First-principles data

| Formula | Case | Theory | Result |
|---|---|---|---|
| single Co atom on suspended graphene with a hexavacancy (one C6 ring missing) whose 6 rim atoms are each saturated with one F | at the first-order saddle point of the penetration path | r2SCAN+rVV10 | sheet distortion energy (E$_{dist}$) 1.80 eV |
| one K atom on free-standing graphene with a divacancy whose 4 rim atoms are replaced by O | at the transition state for passing through | r2SCAN+rVV10 | sheet distortion energy (E$_{dist}$) 2.40 eV |
| Al adatom on a free-standing 1H-MoS$_{2}$ monolayer with a V_S2 column vacancy (top and bottom S of the same column missing) | at the first-order saddle point of the penetration path | r2SCAN+rVV10 | sheet distortion energy (E$_{dist}$) 4.36 eV |
| one Co atom on free-standing pristine monolayer 1H-WS2 | at the transition state for passing through | r2SCAN+rVV10 | sheet distortion energy (E$_{dist}$) 3.41 eV |
| Pt single atom on freestanding 1H-MoS$_{2}$ (monolayer) with a 21.8° tilt grain boundary of 5-7 dislocation cores and Mo-Mo bonds | at the first-order saddle point of the penetration path | r2SCAN+rVV10 | sheet distortion energy (E$_{dist}$) 2.19 eV |
| one Xe atom on free-standing monolayer h-BN with a triangular nine-atom hole (six B and three N) whose 9 rim atoms each carry one H | at the transition state for passing through | r2SCAN+rVV10 | E$_{def}$(sheet) 0.20 eV; M$_{tot}$ (spin) 0.00 μ_B |
| one titanium atom on free-standing monolayer 1H-MoTe$_{2}$ with oxygen in place of one tellurium of the upper face | at the first-order saddle point of the penetration path | r2SCAN+rVV10 | sheet distortion energy (E$_{dist}$) 2.89 eV |
| one vanadium atom on a suspended hexagonal BN single layer with one boron monovacancy | at the first-order saddle point of the penetration path | r2SCAN+rVV10 | sheet distortion energy (E$_{dist}$) 0.84 eV |